First-principles data

The samarium vacancy (VSm) in SmCsSiS₄ (P2₁2₁2₁) (in the growth that favours it most) was studied in r2SCAN+rVV10 with HSE06 band edges (remark: further charges may be stable), where its midgap formation energy equals 1.60 eV.

A substitutional iron impurity at the copper site (FeCu) in CuYBaTe₂Se (Cmcm) was studied in r2SCAN+rVV10 with HSE06 band edges, where its FWHM at 300 K of the luminescence from hole capture by a centre of charge 0 equals 0.29 eV.

In the lab, Fe3O4 (magnetite, Fd-3m) shows a work function of 5.2 eV (approximate value). The (100) surface plane of magnetite (Fe₃O₄) (Fd-3m) (Fe₂O₄-terminated, with Fe beneath) was studied in r2SCAN, where its vacuum work function equals 4.84 eV.

Within r2SCAN, the (101) surface of HfAu (P4/nmm) (ending in Hf over Hf and, on the other side, ending in Au over Au) is found to have an average surface energy of the two slab faces of 1.98 J/m^2 and a mean direction-averaged surface stress (tensile positive) of 2.0 N/m.